formula  space group  theory  result
VMo2  I4/mmm  r²SCAN  absorptive part of the interband relative permittivity at 3 eV 21; absorptive part of the interband relative permittivity at 5 eV 19
tetragonal VNb2Ti  P4/mmm  r²SCAN  absorptive part of the interband relative permittivity at 0.5 eV 106; absorptive part of the interband relative permittivity at 0.75 eV 66; absorptive part of the interband relative permittivity at 1 eV 44; absorptive part of the interband relative permittivity at 1.25 eV 26; absorptive part of the interband relative permittivity at 1.5 eV 20; absorptive part of the interband relative permittivity at 2 eV 18